According to r2SCAN meta-GGA, Al1 Au1 Ca1 In1 (space group Cmc2_1) has a mean Bader charge (Ca) of 1.38 e, a mean Bader charge (Au) of -2.16 e, a mean Bader charge (In) of -0.18 e and a mean Bader charge (Al) of 0.96 e.

At the r2SCAN+rVV10 level, Pd2 Sb3 Sr2 (space group Cmcm) shows a mean Bader charge (Sr) of 1.37 e, a mean Bader charge (Pd) of -0.53 e and a mean Bader charge (Sb) of -0.56 e.